DFT results

DFT-r2SCAN predicts that Ni2MoGe2Si4 (space group C222) (lattice fixed to that of Ti2MoGe2Si4) has a density of states N(E) averaged over approximately EF ± 0.2 eV of 0.562 states/eV per atom. DFT (LDA) gives KCl2 (space group Fm-3m) a density of states N(E) averaged over approximately EF ± 0.2 eV of 2.352 states/eV per atom and an average vF of 1.795 10⁵ m/s. DFT (LDA) gives VTe2 (space group P63mc) a density of states N(E) averaged over approximately EF ± 0.2 eV of 0.830 states/eV per atom, a spin polarization near the Fermi level of 41.45 % and a maximum spin magnetic moment on a single atom of 1.204 μB. WC predicts that Ta5Cr2 (space group R-3m) has a density of states N(E) averaged over approximately EF ± 0.2 eV of 1.067 states/eV per atom.